Simulation summary

Zn4OTe3 in P-43m, (001) in-plane biaxial strain of +1.5%
functional: AM05
remark: doubtful
DOS near E_F (about ±0.2 eV): 0.220 states/eV per atom

PtPd in P-6m2
functional: rev-vdW-DF2
DOS near E_F (about ±0.2 eV): 2.089 states/eV per atom
mean Fermi speed: 2.674 10⁵ m/s
energy relative to the CuPt-type phase: 49.83 meV atom⁻¹